DFT results

crystal	system	functional	remark	peak absorption cross section at the oxygen K edge (1st peak out of 3) [Mb]	O K-edge XAS intensity at the top of peak 2 of 3 (as a cross section) [Mb]	absolute height of the 3rd of 3 oxygen K-edge absorption peaks [Mb]
a-In–Ga–Zn–O with cation ratio In:Ga:Zn = 5:1:6	O atom (of a hydroxyl; neighbours Zn at 2.10 Å (which has 4 O), In at 2.28 Å (5 O), In at 2.36 Å (6 O); H at 0.998 Å; 1.0 Å from the defect) at interstitial H (charge +1; as a hydroxyl; nearest metals Zn at 2.5 Å, In at 2.6 Å, In at 2.7 Å, In at 3.1 Å and Ga at 3.2 Å), broadening of 1 eV, energy axis shifted so the ZnO peak matches experiment	r2SCAN with half a core hole	not checked against measurements; a learned potential made the glass	0.81	1.25	1.04